1. In2AlGaN4 (Pm), neutral N interstitial, 32-atom cell: DFT (PBEsol) net spin moment of the cell 1.074 μB, largest spin moment on one atom 0.464 μB
2. fcc silver(110), 7.2 Å thick: EAM (force field) surface energy 0.76 J/m²; vs observed: Ag (Fm-3m): mean surface energy 1.13 J/m² (solid-vapor)
3. Ti4O5 (I4/m), F substitutional on O (FO) (5-fold site), 1 out of 20: DFT (LDA) density of states within about 0.4 eV of the Fermi level 0.426 states/eV per atom
4. CdI2-type tin diselenide, ultrathin sheet, number of layers: 1: DFT (PBE) electron affinity 4.98 eV; vs observed: SnSe2 (P-3m1): electron affinity 5.18 eV (n-type)